First-principles data

Ta₂C (#164), Cl bound to the C vacancy, Cl next to 6 Ta, including the vacancy's formation, Cl taken from HCl with release of H2, removed C referred to the pure element by r2SCAN (remark: not checked against measurements) → solution energy without ZPE correction 5.62 eV, heat of solution with zero-point correction 5.64 eV
(0001)-oriented beta-Si₃N₄ with surface concentrations of 6.0 NH₂/nm2 and 6.0 NH/nm2, reaction N-H* + Zr(OMe)4 → N-Zr(OMe)3* + MeOH (first ligand exchange), 1.50 nm² cell by r²SCAN+rVV10 → saddle-point distance R(H···O) of the bond formed in the reaction 1.15 angstrom, saddle-point distance R(Zr···N) of the bond formed in the reaction 2.22 angstrom, TS bond length of the scissile N-H bond 1.38 angstrom, TS bond length of the scissile Zr-O bond 2.30 angstrom, lower bound on the imaginary frequency of the transition state 700 cm⁻¹